[HSE06] Bi2 Te3 (C2/m): computed band gap Eg = 0.5 eV [experiment: Bi2 Te3 (phase not stated): band gap 0.13 eV (single crystal, 298 K, indirect, from absorption edge shape, optical transmission)]
[r2SCAN+rVV10] Cl1 Rh1 Te1 (R3m): calculated density = 6.27 g/cm^3, energy relative to competing phases = -35 meV/atom, cohesive energy (E_coh) = 3.91 eV/atom
[r2SCAN+rVV10] Cs1 Cu2 Sc3 Te6 (C2/m): magnetic moment per atom = 0.0 μ_B/atom
[PBE] Y3Sc2Si3 (P63/mcm): mean atomic volume = 22 Å³/atom
[r²SCAN] F6 Li1 Os1 (R-3): magnetic moment per atom = 0.0 μ_B/atom
[r²SCAN] Mg1 S3 Zn2 (Cmc21): mean atomic volume = 21 Å³/atom
[r2SCAN+U] Na6 Ni3 O20 Sn7 (Pm): formation energy = -1.8 eV/atom
[r²SCAN] Ga1 Hg1 Pt1 (P4/nmm): computed band gap Eg = 0.0 eV
[r²SCAN] EuRe2Si2 (I4/mmm): mean atomic volume = 18 Å³/atom
[r²SCAN] LiMnN2 (Pna21): spin polarisation of the current along its most favourable direction = 0.0 %, maximum altermagnetic spin splitting = 0.00 eV, mean altermagnetic band splitting = 0.000 eV, altermagnetic (AM) stabilisation energy ΔE = min(E_non-AM) − min(EAM) = -13.1 meV per magnetic atom
[r2SCAN+rVV10] alpha-PrB3O6: formation energy = -3.0 eV/atom
[r²SCAN] C2 O6 Rb2 Sn1 (R-3m): formation energy = -1.6 eV/atom